Calculated properties

triclinic Ga3BaSbO5 (space group P-1, #2) was studied in r2SCAN, where its mean atomic volume equals 15.8 Å^3/atom. tetragonal MoEr2O5 (space group P4/m, #83) was studied in r2SCAN, where its mean atomic volume equals 12.8 Å^3/atom.